{"formula": "amorphous In-Zn oxide (In:Zn = 1:5)", "case": "In atom (bonded to 5 O; 3.55 Å from the defect) at interstitial H (charge -1; as H on metal; nearest metals Zn at 1.6 Å, Zn at 1.7 Å, Zn at 2.7 Å, Zn at 2.7 Å and Zn at 2.8 Å)", "xc": "r²SCAN", "remark": "such values missed their lab check, which had only other elements; a learned potential made the glass; usually not the lowest form at this charge", "C_Q (e²qQ/h) of ¹¹⁵In [MHz]": 198, "electric field gradient asymmetry parameter": 0.74}
{"formula": "amorphous indium gallium zinc oxide with an atomic ratio of In:Ga:Zn = 1:3:2", "case": "In atom (with a share of the trapped electrons; neighbours O at 2.28, 2.31, 2.48 and 2.55 Å; nearest metal Zn at 3.18 Å; 3.47 Å from the defect) at interstitial H (charge -1; as a hydroxyl; nearest metals Zn at 2.2 Å, Ga at 2.5 Å, Ga at 2.7 Å, In at 2.8 Å and Ga at 3.0 Å)", "xc": "r²SCAN", "remark": "such values missed their lab check, which had only other elements; a learned potential made the glass; it may ionize in a larger cell; metals trap two of the electrons, and in HSE06 such forms are almost never as stable as charge +1; includes a lasting rearrangement of the glass", "C_Q (e²qQ/h) of ¹¹⁵In [MHz]": -229, "electric field gradient asymmetry parameter": 0.81}
{"formula": "glassy InGaZnO₄", "case": "In atom (bonded to 6 O; 3.91 Å from the defect) at interstitial H (charge +1; as a hydroxyl; nearest metals Zn at 2.4 Å, Zn at 2.5 Å, Zn at 2.6 Å, In at 2.7 Å and Zn at 2.9 Å)", "xc": "HSE06 on r2SCAN geometries", "remark": "such values missed their lab check, which had only other elements; a learned potential made the glass; includes a lasting rearrangement of the glass", "C_Q (e²qQ/h) of ¹¹⁵In [MHz]": -179}
{"formula": "amorphous indium gallium zinc oxide with an atomic ratio of In:Ga:Zn = 3:1:2", "case": "In atom (bonded to 5 O; 3.91 Å from the defect) at interstitial H (charge +1; as a hydroxyl; nearest metals Zn at 2.5 Å, In at 2.5 Å, Zn at 2.7 Å, In at 2.8 Å and Ga at 3.5 Å)", "xc": "HSE06 on r2SCAN geometries", "remark": "such values missed their lab check, which had only other elements; a learned potential made the glass; includes a lasting rearrangement of the glass", "C_Q (e²qQ/h) of ¹¹⁵In [MHz]": 175}